First-principles data

crystal, system, theory, remark, core-level Ga 2p3/2 binding-energy shift (relative to the substrate's own line) [eV], initial-state part of the Ga 2p3/2 shift (relative to the substrate's own line) [eV], final-state (screening) part of the Ga 2p3/2 shift (relative to the substrate's own line) [eV]
OH-terminated amorphous InGaZnO₄ (6.9 OH nm⁻²), surface Ga atom (bonded to 5 O; 1.8 Å below the surface's top heavy atom), r²SCAN ΔSCF on r²SCAN+rVV10 geometries, "its lab check passed, but had no case like this; one small patch, and a learned potential made the glass; the surface is metastable, as it has a lower form", 0.54, 0.10, 0.44